formula; system; functional; remark; energy released per atom when isolated adatoms aggregate into the cluster (positive if exothermic) [eV]; E/atom above the bulk metal [eV]; Eb = (E_slab + n E_atom − E_cluster/slab)/n [eV]
Ru_3 cluster on a 1T-HfS2 monolayer; most stable cluster geometry obtained, surface reaction not included; rev-vdW-DF2; "the same calculation in r2SCAN+rVV10 missed its lab check; a much lower form may have been missed; rests on an intact structure that is metastable against reacting with the surface"; 0.38; 1.87; 5.29